Simulation summary

Compound	System	Method	Remark	Longitudinal surface stress along the 6.69 Å edge of the surface cell (negative if compressive) [N/m]	Transverse surface stress (90° to the 6.69 Å cell axis, tensile > 0) [N/m]	Shear surface stress abs(f12) (axis 1 along the 6.69 Å lattice vector) [N/m]
a free-standing (-111) film of 5 cation layers cut from monoclinic (P21/c) HfO2	with 3 H2O taken up on each face per 44 Å² cell	r²SCAN+rVV10	not checked against measurements	1.14	1.16	0.01